Computed values

With r²SCAN with a full core hole, we obtain for an O atom (neighbours Ga at 1.80 Å (which has 4 O), Ga at 1.85 Å (4 O), In at 2.24 Å (6 O)) in amorphous InGaZnO4 cooled from the melt at 270 K/ps (defect-free, quenched sample 2, 1 eV broadening, energy scale calibrated to ZnO's measured peak) (remark: not checked against measurements; a learned potential made the glass) a peak cross-section of the O K-edge absorption (1st of 2 peaks) of 1.23 Mb and a peak cross-section of the O K-edge absorption (2nd of 2 peaks) of 0.63 Mb.